Simulation summary

At the LDA level, Bi substituting for Te (BiTe) in PtTe (space group R-3m, no. 166) (1 in 14) (remark: doubtful: it includes the strain energy of another functional's geometry) shows an energy of substitution of 0.3 eV.